Calculated properties

CdSiCl6, isolated sheet by GGA-PBE (remark: without LO-TO splitting) → top optical phonon 440 cm-1
LiCaGa (P-6m2, no. 187), biaxial ε∥ = -2.4%, (0001) plane by r2SCAN meta-GGA → volume 22.6 Å³/atom
Hf2TiNb2N5 (Immm, no. 71) by GGA-PBEsol → volume 10.6 Å³/atom
RuPdNiSi6 (Imm2) by GGA-PBEsol → energy of formation -0.41 eV/atom
LaNi8Zn3 (I4_1/amd, no. 141) by GGA-PBE → largest spin moment on one atom 0.000 μB
GeBiSbTe4, isolated sheet by HSE06@PBE → calculated smallest direct gap 1.000 eV
Ag3AsS3 (R3c, no. 161), [0001] axis strained uniaxially by -3% by DFT-LDA → hole mass (harmonic mean over directions) 0.454 m_e
TiVO4 (P2_1/c, no. 14), [100] axis strained uniaxially by -2.4% by GGA-PBEsol → net moment 0.17 μB/atom
InGaZnO4 (R3m) by r2SCAN meta-GGA → calculated band gap 1.77 eV; vs experiment: InGaZnO4 (R-3m): band gap 3.5 eV (single crystal)
ordered Zr0.5Ti0.5Si2 (F222, no. 22), [100] axis strained uniaxially by +2.4% by GGA-PBE → longest distance from Ti to its first shell of neighbours 3.304 Å, mean transverse strain -0.346 %
NbMoV2O8 (Pmmm, no. 47) by GGA-PBE → net moment 0.33 μB/atom
ThZnSe3 (Cmcm, no. 63) by GGA-PBEsol → energy of formation -1.24 eV/atom